DFT results

Q: What does PBEsol ΔSCF on r²SCAN geometries give for a pair made of interstitial H and substitutional Cd on the In site in zinc-blende InP (charge 0, atom: P with 1 Cd at 2.48 Å and 3 In at 2.54 to 2.55 Å, 2.5 Å from the defect) (remark: such values missed their lab check, which had only other elements; one k-point can split like atoms by about 0.3 eV)?
A: The core-level P 2p binding-energy shift (relative to the perfect crystal) is -0.13 eV.

Q: What does r²SCAN ΔSCF give for a pair made of interstitial H and substitutional O on the P site in zinc-blende GaP [F-43m] (charge +2, atom: P with 4 Ga at 2.31 to 2.42 Å, 2.8 Å from the defect) (remark: such values missed their lab check, which had only other elements; one k-point can split like atoms by about 0.3 eV)?
A: The core-level P 2p binding-energy shift (relative to the perfect crystal) is 0.77 eV, the initial-state part of the P 2p shift (relative to the perfect crystal) is 0.80 eV and the final-state (screening) part of the P 2p shift (relative to the perfect crystal) is -0.03 eV.